At the GGA-PBEsol level, PbCd3S2Se2 (Cm) (+2% biaxial strain in the (100) plane, other dimensions held) (remark: doubtful) shows a hole eff. mass (directional harmonic avg.) of 0.774 m₀.
According to GGA-PBEsol, Al5P3As2 (R3m) (+4.5% biaxial strain in the (0001) plane) has a hole eff. mass (directional harmonic avg.) of 0.277 m₀, a strain energy of 43.49 meV atom⁻¹ and a mean in-plane stress (negative in compression) of 6.822 GPa.
According to rSCAN, LaGe2TaO8 (I-4m2) (remark: doubtful) has a hole eff. mass (directional harmonic avg.) of 0.874 m₀.
At the PBE+D3(BJ) level, In3GaO6 (R3) (remark: doubtful) shows a hole eff. mass (directional harmonic avg.) of 1.678 m₀.
At the GLLB-SC level, Sc2Ge2S5 (P-3m1) shows a hole eff. mass (directional harmonic avg.) of 0.438 m₀.
At the PBE+D4 level, ZnCdSeTe (Pmm2) (-1% axial strain in the [010] direction) shows a hole eff. mass (directional harmonic avg.) of 0.166 m₀, a strain energy of 0.526 meV atom⁻¹ and a tension-positive uniaxial stress of -0.506 GPa.
At the GLLB-SC level, GaB3N2P2 (Pmm2) shows a hole eff. mass (directional harmonic avg.) of 0.486 m₀.
At the PBE+D3 level, InAl3O6 (R3) shows a hole eff. mass (directional harmonic avg.) of 2.333 m₀.
At the LDA level, Ga3AlN4 (Pm) (under 16 GPa pressure) shows a hole eff. mass (directional harmonic avg.) of 0.645 m₀.
At the GGA-PBEsol level, Mg3CdZn2O6 (P3m1) shows a hole eff. mass (directional harmonic avg.) of 0.843 m₀.
At the GGA-PBEsol level, CdZnTe2 (P3m1) (+0.8% biaxial strain in the (0001) plane) shows a hole eff. mass (directional harmonic avg.) of 0.196 m₀, a strain energy of 0.841 meV atom⁻¹ and a mean in-plane stress (negative in compression) of 0.636 GPa.
According to GLLB-SC, vacancy-ordered double perovskite rubidium hexabromostannate(IV) (Fm-3m) ((001) in-plane biaxial strain of -2.25%) (remark: doubtful) has a hole eff. mass (directional harmonic avg.) of 1.173 m₀.
According to GGA-PBE, Y2GaN3 (I4/mmm) has a hole eff. mass (directional harmonic avg.) of 0.372 m₀.
According to GGA-PBE, CsKGe2Cl6 (P4/mmm) (at the lattice parameters of CsRbGe2Cl6) has a hole eff. mass (directional harmonic avg.) of 0.067 m₀.
According to PBE+D3(BJ), cubic perovskite lanthanum aluminium oxide ((001) in-plane biaxial strain of +0.5%) (remark: doubtful) has a hole eff. mass (directional harmonic avg.) of 0.912 m₀.
According to r²SCAN, Cd2SnO4 (dicadmium stannate) (Imma) (at the lattice parameters of Zn2SnO4) (remark: doubtful) has a hole eff. mass (directional harmonic avg.) of 1.570 m₀.
At the GFN1-xTB (tight binding) level, W4SSe7 (P3m1) (-1% axial strain in the [11-20] direction) shows a hole eff. mass (directional harmonic avg.) of 0.929 m₀, a strain energy of 1.073 meV atom⁻¹ and a tension-positive uniaxial stress of -1.885 GPa.
At the rVV10 level, BiOBr (bismuth(III) oxybromide) (Pnma) shows a hole eff. mass (directional harmonic avg.) of 1.226 m₀.
According to GGA-PBEsol, BaSrTi2O6 (BST 50/50) (Amm2) (under 2 GPa pressure) (remark: doubtful) has a hole eff. mass (directional harmonic avg.) of 1.149 m₀.
According to GGA-PBE, Al3P2As (Imm2) (at the lattice parameters of Ga3P2As) has a hole eff. mass (directional harmonic avg.) of 0.346 m₀.
At the GGA-PBEsol level, Na2InScF6 (Fm-3m) shows a hole eff. mass (directional harmonic avg.) of 0.926 m₀.
According to GLLB-SC, a 2D form of Bi2ScSbSe2Te4 (both in-plane lattice constants changed by +3%) has a hole eff. mass (directional harmonic avg.) of 1.087 m₀.
At the GLLB-SC level, ZrCl4 (zirconium chloride) (P2/c) (under 8 GPa pressure) (remark: doubtful) shows a hole eff. mass (directional harmonic avg.) of 1.236 m₀.
According to vdW-DF-cx, WMo3S8 (Imm2) ((010) in-plane biaxial strain of +0.8%) has a hole eff. mass (directional harmonic avg.) of 0.637 m₀.
At the GFN1-xTB (tight binding) level, SnSi4C5 (I-4m2) (+3% biaxial strain parallel to (100), zero out-of-plane strain) shows a hole eff. mass (directional harmonic avg.) of 0.807 m₀, a strain energy of 29.74 meV atom⁻¹ and a mean in-plane stress (negative in compression) of 12.74 GPa.
At the mBJ level, LiFeF4 (I41/amd) (at 2.5 GPa) (remark: not the ground state; doubtful) shows a hole eff. mass (directional harmonic avg.) of 2.861 m₀.
According to GGA-PBEsol, KNaMg2As2 (P4mm) (+3% biaxial strain parallel to (100), zero out-of-plane strain) (remark: doubtful) has a hole eff. mass (directional harmonic avg.) of 0.260 m₀.
At the r²SCAN level, ZrTiN2Cl2 (Pmm2) (remark: doubtful) shows a hole eff. mass (directional harmonic avg.) of 0.511 m₀.
According to PBE+D3(BJ), In4TeSe2S (R3m) (-2.25% biaxial strain parallel to (0001), zero out-of-plane strain) has a hole eff. mass (directional harmonic avg.) of 0.320 m₀, a strain energy of 8.331 meV atom⁻¹ and a mean in-plane stress (negative in compression) of -2.059 GPa.
According to GGA-PBEsol, spinel nickel orthogermanate ((001) in-plane biaxial strain of -1.6%) has a hole eff. mass (directional harmonic avg.) of 1.657 m₀, a largest local magnetic moment (spin contribution) of 1.536 μB, a strain energy of 5.144 meV atom⁻¹ and a mean in-plane stress (negative in compression) of -5.079 GPa. In experiments on unstrained Ni2GeO4 (spinel, Fd-3m), the ordered moment is 2.2 μB (for Ni, neutron diffraction).
At the GGA-PBE level, Sc3TaO7 (C2221) (-1% biaxial strain in the (001) plane) shows a hole eff. mass (directional harmonic avg.) of 1.967 m₀, a strain energy of 2.172 meV atom⁻¹ and a mean in-plane stress (negative in compression) of -2.626 GPa.
At the revTPSS level, Sn2GeSiO8 (Pm) shows a hole eff. mass (directional harmonic avg.) of 1.507 m₀.